Calculated properties

Calculations on the reaction Pd(C2H5)2* → Pd vacancy + Pd(C2H5)2(g) at a top Pd atom (originally bonded to 4 Cl) on alpha-PdCl₂(110) (1.55 nm² cell) with rev-vdW-DF2//r²SCAN+rVV10 (remark: not checked against measurements; a state may be metastable) yield an energy to desorb the etch product of 2.91 eV.
Calculations on the reaction In(NH2)* + 2 F* → In vacancy + InF2(NH2)(g) at a top In atom (originally bonded to 3 O and 3 F) on fluorinated (111) facet of bixbyite In₂O₃ carrying 3.4 F per square nanometre (1.78 nm² cell) with r²SCAN+rVV10 (remark: not checked against measurements) yield an energy to desorb the etch product of 6.38 eV.